According to AFQMC on cohesion (against r2SCAN), Mg₂ZnO₃ [#160] has a correction by AFQMC to the cohesive energy of -0.06 eV per atom. According to AFQMC on cohesion (against r2SCAN), chalcopyrite magnesium silicon nitride has a correction by AFQMC to the cohesive energy of 0.00 eV per atom. At the AFQMC on cohesion (against r2SCAN+rVV10) level, CaMgTe₂ [#166] shows a correction by AFQMC to the cohesive energy of -0.21 eV per atom. According to AFQMC on cohesion (against r2SCAN), HgCd₂O₃ [#166] has a correction by AFQMC to the cohesive energy of -0.02 eV per atom. At the AFQMC on cohesion (against r2SCAN) level, MgAl₂SiN₄ [#31] shows a correction by AFQMC to the cohesive energy of 0.03 eV per atom. At the AFQMC on cohesion (against r2SCAN) level, beryllium molybdate [#82] shows a correction by AFQMC to the cohesive energy of -0.08 eV per atom. According to AFQMC on cohesion (against r2SCAN+rVV10), Y2SnSe4 [C2/m] has a correction by AFQMC to the cohesive energy of -0.05 eV per atom. According to AFQMC on cohesion (against r2SCAN), BaSrZr₂O₆ [#44] has a correction by AFQMC to the cohesive energy of 0.06 eV per atom. At the AFQMC on cohesion (against r2SCAN) level, K2NiF4-type Ba₂ZrO₄ shows a correction by AFQMC to the cohesive energy of -0.03 eV per atom. At the AFQMC on cohesion (against r2SCAN+rVV10) level, AlGeSe [#166] shows a correction by AFQMC to the cohesive energy of -0.04 eV per atom.